1. Sr3MgV2O9 (P-3m1, No. 164), compare: mixture: PBE against the same mixture energy in PBE above the mixture of its competing phases 120 meV per atom
2. BaBeSi (P63/mmc, No. 194), compare: mixture: PBE against the same mixture energy in PBE above the mixture of its competing phases 134 meV per atom
3. ZrFeAs (P-62m, No. 189), compare: mixture: PBE against the same mixture energy in PBE above the mixture of its competing phases 20 meV per atom